{"formula": "vitreous As₂Se₃", "case": "reaction As-Se + NH3 → As-NH2 + H-Se of one molecule with one As-Se bond, at one 2.43 Å bond picked for a low transition state and for a low product, with the attacked As bonded to 3 Se, and the leaving Se to 2 As at an angle of 91° to the bond, at the transition state", "xc": "r²SCAN+rVV10", "remark": "a learned potential made the glass", "partial charge of the attacked arsenic from Bader analysis [e]": 0.84, "net atomic charge of the leaving Se from Bader analysis [e]": -0.35, "Bader effective charge of the N atom originating from the molecule [e]": -1.29, "Bader charge q(H) of the transferred atom [e]": 0.21}